Mg₂SeTe [R-3m] was studied in LAK, where its effective mass of electrons equals 0.26 m0.
Within HSE06, Cs₂WO₂S₂ [C2/c] ((001) plane strained biaxially by -0.75%) is found to have a computed min. direct gap of 3.827 eV.
Within r2SCAN-L, In₄Au₄BiSb₃ [P-43m] (remark: doubtful) is found to have a N(E) within ~0.4 eV of EF of 0.562 states/eV per atom.
Be4IrTl [F-43m] was studied in PET-OMAD-S (machine-learned potential), where its incompressibility equals 158 GPa.
NaLiRaSnSe₄ [I-4] ([001] axis strained uniaxially by +2.4%) was studied in PET-MAD-S 1.6 (machine-learned potential), where its cell volume per atom equals 30 Å^3/atom.
Within MACE-MPA-0 (machine-learned potential), AgAl₂Te₃I [Cm] is found to have an incompressibility of 23 GPa.
reidite (ZrSiO4) [I41/a] (+2.4% biaxial strain in the (001) plane, other dimensions held) was studied in HSE06, where its mean distance to the closest neighbouring atom equals 1.755 Å, its smallest first-neighbour distance of silicon equals 1.668 Å and its maximum first-shell Si–neighbour separation r_max equals 1.668 Å.
Within HSE06, InZn [C2/m] is found to have a N(E) within ~0.2 eV of EF of 0.313 states/eV per atom and an avg. Fermi velocity vF of 14.56 10⁵ m/s.
Within r²SCAN, SrCuSn₂Si [I4mm] is found to have a N(E) within ~0.2 eV of EF of 0.201 states/eV per atom.
SnGe2Si5 [P-42m] (-1% uniaxial strain along [001]) was studied in r²SCAN, where its ΔE vs. the undeformed cell equals 0.812 meV atom⁻¹ and its axial stress under uniaxial loading (tensile positive) equals -1.107 GPa.
Lu₃AlN [Pm-3m] was studied in PBEsol, where its incompressibility equals 106 GPa.
Within SevenNet-0+D3(BJ) (machine-learned potential), ZnCd5O6 [P31m] is found to have a cell volume per atom of 16 Å^3/atom.